Computed values

According to r²SCAN+rVV10 shifted to the HSE06 gap, Sr6P3N (R-3) has a long-wavelength index of refraction of 2.46, an optical permittivity ε_opt of 6.03, a n at 589 nm of 2.88, a birefringence Δn at long wavelengths of 0.010, a birefringence at 589 nm of 0.048 and a direct absorption edge (α = 1 μm⁻¹) of 1.93 eV. According to r²SCAN+rVV10 shifted to the HSE06 gap, C₂H₆ClN₅ (P2₁2₁2₁) has a long-wavelength index of refraction of 1.65, an optical permittivity ε_opt of 2.71, a n at 589 nm of 1.67, a birefringence Δn at long wavelengths of 0.045, a birefringence at 589 nm of 0.047 and an Abbe coefficient of 43. At the r²SCAN shifted to the HSE06 gap level, RbSc(SeO₃)(SeO₄) (R-3m) shows a long-wavelength index of refraction of 1.71, an optical permittivity ε_opt of 2.92, a n at 589 nm of 1.73, a birefringence Δn at long wavelengths of 0.082, a birefringence at 589 nm of 0.089 and an Abbe coefficient of 43. According to r²SCAN shifted to the HSE06 gap, KCuSc2S4 (Cmcm) has a long-wavelength index of refraction of 2.56, an optical permittivity ε_opt of 6.57, a n at 589 nm of 2.88, a birefringence Δn at long wavelengths of 0.189, a birefringence at 589 nm of 0.206 and a direct absorption edge (α = 1 μm⁻¹) of 2.08 eV. According to r²SCAN+rVV10 shifted to the HSE06 gap, Be(H2PO2)2 (P41212) has a long-wavelength index of refraction of 1.58, an optical permittivity ε_opt of 2.49, a n at 589 nm of 1.59, a birefringence Δn at long wavelengths of 0.018, a birefringence at 589 nm of 0.019 and an Abbe coefficient of 64. According to r²SCAN shifted to the HSE06 gap, HgZn(AsO₄)(OH) (Pnma) has a long-wavelength index of refraction of 1.90, an optical permittivity ε_opt of 3.60, a n at 589 nm of 1.94, a birefringence Δn at long wavelengths of 0.095, a birefringence at 589 nm of 0.103 and an Abbe coefficient of 33. At the r²SCAN+rVV10 shifted to the HSE06 gap level, Tl₂BaSn₂S₄ (C2/m) shows a long-wavelength index of refraction of 3.15, an optical permittivity ε_opt of 9.94, a n at 589 nm of 3.19, a birefringence Δn at long wavelengths of 0.586, a birefringence at 589 nm of 1.099 and a direct absorption edge (α = 1 μm⁻¹) of 0.86 eV. According to r²SCAN+U+rVV10 shifted to the HSE06 gap, RbLi₂MnCl₆ (P1) has a long-wavelength index of refraction of 1.86, an optical permittivity ε_opt of 3.45, a n at 589 nm of 2.31, a birefringence Δn at long wavelengths of 0.225, a birefringence at 589 nm of 0.235 and a direct absorption edge (α = 1 μm⁻¹) of 2.06 eV. At the r²SCAN shifted to the HSE06 gap level, KSrCuF₆ (P312) shows a long-wavelength index of refraction of 1.51, an optical permittivity ε_opt of 2.27, a n at 589 nm of 1.53, a birefringence Δn at long wavelengths of 0.005, a birefringence at 589 nm of 0.004 and an Abbe coefficient of 27. According to r²SCAN shifted to the HSE06 gap, CsLaPdO3 (C2/m) has a long-wavelength index of refraction of 2.16, an optical permittivity ε_opt of 4.69, a n at 589 nm of 2.27, a birefringence Δn at long wavelengths of 0.259, a birefringence at 589 nm of 0.353 and a direct absorption edge (α = 1 μm⁻¹) of 3.22 eV. At the r²SCAN+rVV10 shifted to the HSE06 gap level, KEuPS₄ (Pnma) shows a long-wavelength index of refraction of 2.09, an optical permittivity ε_opt of 4.37, a n at 589 nm of 2.22, a birefringence Δn at long wavelengths of 0.055, a birefringence at 589 nm of 0.121 and a direct absorption edge (α = 1 μm⁻¹) of 2.32 eV. According to r²SCAN+rVV10 shifted to the HSE06 gap, C₁₀H₁₁ClN₂O₂S (P-1) has a long-wavelength index of refraction of 1.80, an optical permittivity ε_opt of 3.24, a n at 589 nm of 1.86, a birefringence Δn at long wavelengths of 0.402, a birefringence at 589 nm of 0.471 and an Abbe coefficient of 17. According to r²SCAN+U shifted to the HSE06 gap, HgCdNiF₆ (P-31c) has a long-wavelength index of refraction of 1.63, an optical permittivity ε_opt of 2.66, a n at 589 nm of 1.65, a birefringence Δn at long wavelengths of 0.050, a birefringence at 589 nm of 0.054 and an Abbe coefficient of 39. At the r²SCAN shifted to the HSE06 gap with spin–orbit coupling level, KPaO2Se (P4mm) shows a long-wavelength index of refraction of 2.16, an optical permittivity ε_opt of 4.66, a n at 589 nm of 2.27, a birefringence Δn at long wavelengths of 0.363, a birefringence at 589 nm of 0.476 and an Abbe coefficient of 13. According to r²SCAN shifted to the HSE06 gap, SrAu₂F₈ (I422) has a long-wavelength index of refraction of 1.60, an optical permittivity ε_opt of 2.57, a n at 589 nm of 1.62, a birefringence Δn at long wavelengths of 0.097, a birefringence at 589 nm of 0.105 and an Abbe coefficient of 44. According to r²SCAN+rVV10 shifted to the HSE06 gap, Tl4Ta2Se11 (P-1) has a long-wavelength index of refraction of 3.04, an optical permittivity ε_opt of 9.25, a n at 589 nm of 3.84, a birefringence Δn at long wavelengths of 0.156, a birefringence at 589 nm of 0.249 and a direct absorption edge (α = 1 μm⁻¹) of 1.72 eV. According to r²SCAN+U shifted to the HSE06 gap, FrMgCoF₆ (Imma) has a long-wavelength index of refraction of 1.55, an optical permittivity ε_opt of 2.39, a n at 589 nm of 1.56, a birefringence Δn at long wavelengths of 0.017, a birefringence at 589 nm of 0.020 and an Abbe coefficient of 38. At the r²SCAN shifted to the HSE06 gap level, AgCuSe (Cmcm) shows a long-wavelength index of refraction of 3.25, an optical permittivity ε_opt of 10.5, a n at 589 nm of 3.33, a birefringence Δn at long wavelengths of 0.681, a birefringence at 589 nm of 0.436 and a direct absorption edge (α = 1 μm⁻¹) of 1.09 eV. At the r²SCAN+rVV10 shifted to the HSE06 gap level, Rb₃LiPa₂Te₆ (C2/m) shows a long-wavelength index of refraction of 2.27, an optical permittivity ε_opt of 5.16, a n at 589 nm of 2.41, a birefringence Δn at long wavelengths of 0.125, a birefringence at 589 nm of 0.169 and a direct absorption edge (α = 1 μm⁻¹) of 2.48 eV. According to r²SCAN+U shifted to the HSE06 gap, Ca₅FeO₆ (C2/m) has a long-wavelength index of refraction of 1.90, an optical permittivity ε_opt of 3.62, a n at 589 nm of 1.94, a birefringence Δn at long wavelengths of 0.007, a birefringence at 589 nm of 0.008 and an Abbe coefficient of 33. At the r²SCAN shifted to the HSE06 gap level, Pb₄Cu(SO₄)₂(OH)₆ (P-1) shows a long-wavelength index of refraction of 1.80, an optical permittivity ε_opt of 3.24, a n at 589 nm of 1.82, a birefringence Δn at long wavelengths of 0.027, a birefringence at 589 nm of 0.030 and an Abbe coefficient of 48. Experiment gives it a refractive index of 1.871 (chenite, single crystal, at 589 nm, least principal value). At the r²SCAN shifted to the HSE06 gap level, AgAlO2 (I-42d) shows a long-wavelength index of refraction of 1.89, an optical permittivity ε_opt of 3.56, a n at 589 nm of 1.94, a birefringence Δn at long wavelengths of 0.012, a birefringence at 589 nm of 0.016 and a direct absorption edge (α = 1 μm⁻¹) of 2.77 eV. At the r²SCAN shifted to the HSE06 gap level, Na2PaMoO6 (C2/m) shows a long-wavelength index of refraction of 2.25, an optical permittivity ε_opt of 5.06, a n at 589 nm of 2.26, a birefringence Δn at long wavelengths of 0.087, a birefringence at 589 nm of 0.369 and a direct absorption edge (α = 1 μm⁻¹) of 1.77 eV. According to r²SCAN shifted to the HSE06 gap, Ca2BiInO6 (R-3) has a long-wavelength index of refraction of 2.09, an optical permittivity ε_opt of 4.37, a n at 589 nm of 2.21, a birefringence Δn at long wavelengths of 0.011, a birefringence at 589 nm of 0.038 and a direct absorption edge (α = 1 μm⁻¹) of 2.71 eV. At the r²SCAN shifted to the HSE06 gap level, K₂BaCeO₄ (P2/m) shows a long-wavelength index of refraction of 1.85, an optical permittivity ε_opt of 3.40, a n at 589 nm of 1.89, a birefringence Δn at long wavelengths of 0.155, a birefringence at 589 nm of 0.171 and an Abbe coefficient of 28. At the r²SCAN shifted to the HSE06 gap level, Na4BaHg3F12 (Im-3) shows a long-wavelength index of refraction of 1.58, an optical permittivity ε_opt of 2.49, a n at 589 nm of 1.60, an Abbe coefficient of 44, a direct absorption edge (α = 1 μm⁻¹) of 4.81 eV and a computed onset energy in excess of the band gap Eg of 0.76 eV. At the r²SCAN+U+rVV10 shifted to the HSE06 gap level, MoCl4 (P-31m) shows a long-wavelength index of refraction of 2.15, an optical permittivity ε_opt of 4.62, a n at 589 nm of 2.26, a birefringence Δn at long wavelengths of 0.028, a birefringence at 589 nm of 0.139 and a direct absorption edge (α = 1 μm⁻¹) of 1.71 eV. According to r²SCAN shifted to the HSE06 gap, Ca₃In₂O₆ (Pmc2₁) has a long-wavelength index of refraction of 1.91, an optical permittivity ε_opt of 3.66, a n at 589 nm of 1.95, a birefringence Δn at long wavelengths of 0.034, a birefringence at 589 nm of 0.034 and an Abbe coefficient of 33. According to r²SCAN+rVV10 shifted to the HSE06 gap, C₁₃H₁₃BrN₂O₅ (P2₁) has a long-wavelength index of refraction of 1.73, an optical permittivity ε_opt of 3.00, a n at 589 nm of 1.77, a birefringence Δn at long wavelengths of 0.167, a birefringence at 589 nm of 0.181 and an Abbe coefficient of 26. At the r²SCAN+rVV10 shifted to the HSE06 gap level, BaLaCuTeSe₂ (Pnma) shows a long-wavelength index of refraction of 2.77, an optical permittivity ε_opt of 7.69, a n at 589 nm of 3.23, a birefringence Δn at long wavelengths of 0.032, a birefringence at 589 nm of 0.093 and a direct absorption edge (α = 1 μm⁻¹) of 1.84 eV. According to r²SCAN+rVV10 shifted to the HSE06 gap, C₄H₆LiN₃O₆ (P-1) has a long-wavelength index of refraction of 1.68, an optical permittivity ε_opt of 2.83, a n at 589 nm of 1.71, a birefringence Δn at long wavelengths of 0.378, a birefringence at 589 nm of 0.407 and an Abbe coefficient of 34. At the r²SCAN+rVV10 shifted to the HSE06 gap level, AgMn₂InTe₄ (I-42m) shows a long-wavelength index of refraction of 2.76, an optical permittivity ε_opt of 7.60, a n at 589 nm of 3.31, a birefringence Δn at long wavelengths of 0.011, a birefringence at 589 nm of 0.024 and a direct absorption edge (α = 1 μm⁻¹) of 2.16 eV.